o-hafnium oxide in Pca2<sub>1</sub>, Ta–Zr defect pair (TaHf–ZrHf), charge 0, spin 1/2, about C1 symmetry, nucleus: O with 1 Ta at 2.02 Å, 1 Zr at 2.14 Å and 1 Hf at 2.15 Å, 2.02 Å from the atom with the most spin by DFT-HSE06 (remark: the electron may be partly the host's own) -> smallest-magnitude principal value of the ¹⁷O hyperfine tensor -1.95 MHz, oxygen-17 hyperfine interaction tensor eigenvalue with the middle absolute value 5.79 MHz, largest-magnitude principal value of the ¹⁷O hyperfine tensor 7.44 MHz, A<sub>iso</sub>^core(¹⁷O) 0.39 MHz